{"formula": "monoclinic HfO2", "sg": "P21/c", "case": "Hg on Hf's site, net spin 1 μB at charge -3 and 0 μB at charge -4, in a metastable form at charge -4", "xc": "DFT (r2SCAN)", "remark": "one charge is never the lowest (negative U); such energies were too low in their lab check", "vertical optical transition energy for electron ionization at q = -4 [eV]": 2.25}